Calculated properties

[EAM (force field)] Co4AgPd [#123]: shear modulus (Hill average) = 54.71 GPa, Young's modulus (Hill average) = 147.7 GPa, elastic constant C11 = 254.1 GPa, elastic constant C12 = 97.76 GPa, elastic constant C13 = 147.3 GPa, elastic constant C33 = 187.6 GPa
[MACE-MPA-0 (machine-learned potential)] VMo5Ge2 [#115]: shear modulus (Hill average) = 102.0 GPa, Young's modulus (Hill average) = 268.6 GPa, elastic constant C11 = 421.1 GPa, elastic constant C12 = 169.1 GPa, elastic constant C13 = 156.1 GPa, elastic constant C33 = 396.6 GPa
[GGA-PBEsol] CdPb2SnS4 [#12], using the MgPb2SnS4 cell parameters: shear modulus (Hill average) = 27.42 GPa, Young's modulus (Hill average) = 72.72 GPa, Poisson's ratio (Hill average) = 0.326, longitudinal speed of sound in a polycrystal = 3.920 km/s, transverse speed of sound in a polycrystal = 1.991 km/s
[SevenNet-0 (machine-learned potential)] PdCu15 [#187]: shear modulus (Hill average) = 43.57 GPa, Young's modulus (Hill average) = 119.1 GPa, elastic constant C11 = 205.8 GPa, elastic constant C12 = 123.8 GPa, elastic constant C13 = 111.3 GPa, elastic constant C33 = 235.3 GPa